With HSE06 ΔSCF on r2SCAN+rVV10 geometries, we obtain for a Ta atom (in C8H24N4Ta; bonded to 4 N, and to O of the surface) of the adsorbed product of the step O-H* + Ta(NMe2)5 → O-Ta(NMe2)4* + HNMe2 on hydroxylated anatase TiO2(001), with 4.7 terminal OH per nm² (coverage 0.78 per nm²) (remark: its lab check passed, but had no case like this; the real surface's full reconstruction is left out; its calibration, in a metal, may not carry over; the product may have lower forms; less sure for a transition metal in a compound) a BE(Ta 4f7/2) relative to E_vac of the surface prior to adsorption (single-line experimental calibration) of 30.42 eV. With PBEsol ΔSCF on r2SCAN+rVV10 geometries, we obtain for a Ta atom (in Br5Ta; bonded to 5 Br, and to O of the surface) of reacted TaBr5 (turned into Br5HOTa (with OH from the slab, with no bond to the surface)) on hydroxylated α-Al2O3(0001) termination with 15.3 μ-OH/nm² (adsorbed at an areal density of 0.73/nm²) (remark: its lab check passed, but had no case like this; its calibration, in a metal, may not carry over; other products may be lower; less sure, as electrons probably drifted into a level that the hole pulls down; less sure for a transition metal in a compound) a BE(Ta 4f7/2) relative to E_vac of the surface prior to adsorption (single-line experimental calibration) of 30.02 eV. Calculations on a surface Ta atom (bonded to 10 Ta, and to Ge of the adsorbate; 0.1 Å above the adsorbate-free surface's top heavy atom) beside reacted GeH4 (split into GeH (on Ta) and 3 × H (on Ta)) on clean Ta(110) (adsorbed at an areal density of 0.81/nm²) with r2SCAN ΔSCF on r2SCAN+rVV10 geometries (remark: its lab check passed, but had no case like this; other products may be lower) yield a Ta 4f7/2 BE (vs. E_F, one-point calibration to experiment) of 22.08 eV, a Ta 4f7/2 core-level shift with respect to the substrate line of 0.51 eV, a Ta 4f7/2 CLS in the initial-state approximation, relative to the substrate peak of 0.65 eV and a final-state contribution to the Ta 4f7/2 core-level shift relative to the substrate peak of -0.14 eV. With r2SCAN ΔSCF on r2SCAN+rVV10 geometries, we obtain for a Ta atom (in C8H19N2Ta; bonded to 2 N, and to 3 O of the surface) of the adsorbed product of the step O-H* + O-Ta(NtBu)(NEt2)2* → (O)2Ta(NtBu)(NEt2)* + HNEt2 (earlier: Ta(NtBu)(NEt2)3 binds at O-H and loses NEt2 as HNEt2) on InGaZnO4 (amorphous, 6.9 surface OH per nm²) (adsorbed at an areal density of 0.86/nm²) (remark: its lab check passed, but had no case like this; one small patch, and a learned potential made the glass; the surface is metastable, as it has a lower form; its calibration, in a metal, may not carry over; the product may have lower forms; less sure for a transition metal in a compound) a BE(Ta 4f7/2) relative to E_vac of the surface prior to adsorption (single-line experimental calibration) of 28.80 eV. Calculations on a surface Ta atom (bonded to 5 N, and to C of the adsorbate; 0.6 Å below the adsorbate-free surface's top heavy atom; one of 2 alike) beside reacted CF2 (split into C (on N and Ta) and 2 × F (on Ta)) on clean cubic TaN(100) in a distorted geometry (adsorbed at an areal density of 0.65/nm²) with PBEsol ΔSCF on r2SCAN+rVV10 geometries (remark: its lab check passed, but had no case like this; the thin slab distorts; the surface is metastable, as it has a lower form; the slab is probably too thin, so it may be 0.4 eV off; its calibration, in a metal, may not carry over; other products may be lower) yield a Ta 4f7/2 BE (vs. E_F, one-point calibration to experiment) of 23.80 eV. Calculations on a Ta atom (in C8H24N4Ta; bonded to 4 N, and to W of the surface) of the adsorbed product of the step Ta(NMe2)5 → Ta(NMe2)4* + NMe2* on clean W(110) (adsorbed at an areal density of 0.88/nm²) with RPBE ΔSCF on r2SCAN+rVV10 geometries (remark: its lab check passed, but had no case like this; its calibration, in a metal, may not carry over; the product may have lower forms; less sure for a transition metal in a compound) yield a Ta 4f7/2 BE (vs. E_F, one-point calibration to experiment) of 23.72 eV.